the reactant complex of the gas-phase reaction MoOF4 + cyclo[CH2SiH2CH2SiH2] → MoO(CH2SiH2CH2SiH2F)F3 (singlet; second reactant: a molecular model of a carbosilane ring of two Si; surface modeled: a low-k organosilicate) was studied in r²SCAN-D4//ωB97X-D3(BJ) (remark: not checked against measurements), where its enthalpy change from the free reactants at 298 K equals -25.7 kJ mol⁻¹.

An ordered monolayer of the carboxylic acid C12H24O3 (R-COOH → RCOO* + ½ H2, R = 11-hydroxyundecyl) on bare Ru(0001) surface was studied in BEEF-vdW on rev-vdW-DF2 geometries (remark: not checked against measurements; a small difference, which magnifies errors), where its incremental reaction energy per added molecule (3.97 → 4.54 nm⁻², negative if exothermic) equals -1.8 eV and its incremental reaction energy per added molecule (4.54 → 5.29 nm⁻², negative if exothermic) equals -2.6 eV.